DFT results

At the r2SCAN+rVV10 level, the neutral niobium vacancy in Li1 Nb1 O6 Sc2 in #146 (40 atoms per supercell, pure elements as reference) shows a defect formation enthalpy ΔH_f of 17.1 eV. According to r2SCAN, a neutral Ge-on-Cu antisite (site 2 of 3) in Cu5Ge in C2/m (36-atom cell, Cu-rich) has a defect formation enthalpy ΔH_f of 0.7 eV. At the PBEsol level, neutral interstitial oxygen in Ag3 Pt5 in #8 (Pt-rich case, periodic cell with 32 atoms) shows a defect formation enthalpy ΔH_f of 1.5 eV. According to r2SCAN+D3(BJ), the neutral arsenic vacancy in As1 P3 in #160 (As-rich case, periodic cell with 64 atoms) (remark: doubtful: it includes the strain energy of another functional's geometry) has a defect formation enthalpy ΔH_f of 2.2 eV. According to MACE-MPA-0 (machine-learned potential), a neutral Au vacancy (site 1 of 3) in NiAu5Cu6 in Cmmm (36-atom cell, from the pure elements) has a defect formation enthalpy ΔH_f of 0.9 eV. According to vdW-DF2, neutral interstitial copper in K2 N4 Ti1 W1 in #82 (40 atoms per supercell, pure elements as reference) (remark: doubtful: it includes the strain energy of another functional's geometry) has a defect formation enthalpy ΔH_f of 3.1 eV. At the rVV10 level, the neutral zirconium vacancy (next to 6 S) in S4 Se2 Zr3 in #164 (36 atoms per supercell, pure elements as reference) (remark: doubtful) shows a defect formation enthalpy ΔH_f of 8.6 eV. At the PBEsol level, the neutral iridium vacancy in Ge1 Hf1 Ir1 in #186 (36 atoms per supercell, pure elements as reference) shows a defect formation enthalpy ΔH_f of 1.7 eV. According to r2SCAN, the neutral barium vacancy in Ba2 Bi1 O6 Sc1 in #148 (30 atoms per supercell, pure elements as reference) (remark: doubtful: it includes the strain energy of another functional's geometry) has a defect formation enthalpy ΔH_f of 10.0 eV. According to AM05, a neutral Al-on-Mn antisite in MnPdAl2 in P4/mmm (32-atom cell, from the pure elements) (remark: doubtful: it includes the strain energy of another functional's geometry) has a defect formation enthalpy ΔH_f of 0.4 eV. At the PBEsol level, a neutral Ge vacancy in La2Rh3Ge in P63/mmc (36-atom cell, from the pure elements) shows a defect formation enthalpy ΔH_f of 2.8 eV. At the LAK level, the neutral hafnium vacancy (site 2 of 2) in C1 Ga1 Hf2 in #160 (28 atoms per supercell, pure elements as reference) (remark: doubtful: it includes the strain energy of another functional's geometry) shows a defect formation enthalpy ΔH_f of 4.9 eV. At the LDA level, neutral interstitial boron in Bi3 Sb1 Te4 Y8 in #166 (32 atoms per supercell, pure elements as reference) (remark: doubtful: it includes the strain energy of another functional's geometry) shows a defect formation enthalpy ΔH_f of 2.3 eV. According to LDA, neutral interstitial boron in Ge1 Ni1 P3 in #9 (30 atoms per supercell, pure elements as reference) (remark: doubtful: it includes the strain energy of another functional's geometry) has a defect formation enthalpy ΔH_f of 2.0 eV. According to LDA, the neutral indium vacancy in Ag1 In1 Zr6 in #200 (32 atoms per supercell, pure elements as reference) (remark: doubtful: it includes the strain energy of another functional's geometry) has a defect formation enthalpy ΔH_f of 4.3 eV. According to r2SCAN, neutral interstitial carbon in Co1 Fe2 Ni3 in #65 (36 atoms per supercell, pure elements as reference) has a defect formation enthalpy ΔH_f of 1.4 eV.